Calculations on the rhombohedral Tl2O(0001)/paraelectric BaAl2O4(0001) interface, coincidence cell 2 with r²SCAN+rVV10 yield an interfacial work of separation of 0.445 J/m², a shortest nearest-neighbour distance across the interface of 2.92 Å and an interface dipole barrier of -0.334 eV.
Calculations on the hexagonal Ti5Si3(10-10)/hexagonal WC(10-10) interface with r²SCAN+rVV10 yield an interfacial work of separation of 5.16 J/m², a shortest nearest-neighbour distance across the interface of 1.99 Å and a contact potential difference Φ(Ti5Si3) − Φ(WC) of -1.67 eV.
With r²SCAN+rVV10, we obtain for the bcc Na(100)/MAX-phase Ti2GaN(10-11) interface, coincidence cell 4 an interfacial work of separation of 0.988 J/m², a shortest nearest-neighbour distance across the interface of 2.37 Å and a contact potential difference Φ(Na) − Φ(Ti2GaN) of -1.73 eV.
With r²SCAN+rVV10, we obtain for the bcc Nb(100)/orthorhombic Si2N2O(010) interface, coincidence cell 4 (remark: this method failed a lab check: work of separation) an interfacial work of separation of 2.92 J/m².
With r²SCAN+rVV10, we obtain for R-3c Al2O3(11-23) on Fm-3m KF(100) an interfacial work of separation of 1.15 J/m², a shortest nearest-neighbour distance across the interface of 1.77 Å and an interface dipole barrier of 3.21 eV.
Calculations on TaN-terminated TaN(11−21) (ε-TaN type) with a CuAu(101) overlayer with r²SCAN+rVV10 yield an interfacial work of separation of 2.57 J/m², a min(W_sep, 2γ_metal) of 2.57 J/m², a wetting angle of 34.0 deg and a vertical distance across the interface of 2.10 Å.
Calculations on the cubic VN(100)/cubic CdSe(100) interface with r²SCAN+rVV10 (remark: this method failed a lab check: work of separation) yield an interfacial work of separation of 0.534 J/m².
Calculations on Pm-3n V3Si(110) on Fm-3m Cu(111), fit 2 with r²SCAN+rVV10 yield an interfacial work of separation of 3.85 J/m², a shortest nearest-neighbour distance across the interface of 2.43 Å and a contact potential difference Φ(V3Si) − Φ(Cu) of -1.07 eV.
Calculations on the cubic LaCd(110)/orthorhombic LaAsTe(001) interface with r²SCAN+rVV10 (remark: this method failed a lab check: work of separation) yield an interfacial work of separation of 1.41 J/m².
Calculations on Fe(110) on La-ended La2SiO5(010) (X1 oxyorthosilicate structure) with r²SCAN+rVV10 (remark: this method failed a lab check: a work of adhesion's change between two substrates) yield an interfacial work of separation of 1.28 J/m², a min(W_sep, 2γ_metal) of 1.28 J/m² and a wetting angle of 123 deg.
With r²SCAN+rVV10, we obtain for P63/mmc MoTe2(0001) on C2/m Sc2Si2O7(010) an interfacial work of separation of 0.445 J/m², a shortest nearest-neighbour distance across the interface of 3.05 Å and an interface dipole barrier of -0.0659 eV.
With r²SCAN+rVV10, we obtain for the hexagonal Na3As(10-11)/cubic RbI(100) interface an interfacial work of separation of 0.315 J/m², a shortest nearest-neighbour distance across the interface of 3.14 Å and an interface dipole barrier of 0.148 eV.